crystal  system  method  remark  Rh 3d5/2 core-electron binding energy (CEBE) from E_F on a scale anchored to one measured line [eV]  ΔE_B(Rh 3d5/2) relative to the substrate line [eV]
adsorbate-free Rh(111)  surface Rh atom (bonded to H and 9 Rh, and to P of the adsorbate; 0.1 Å above the adsorbate-free surface's top heavy atom; one of 2 alike) beside reacted PH3 (split into HP (on Rh) and 2 × H (on Rh)), θ = 1.01 nm⁻²  RPBE ΔSCF on r²SCAN+rVV10 geometries  its lab check passed, but had no case like this; other products may be lower  307.15  -0.07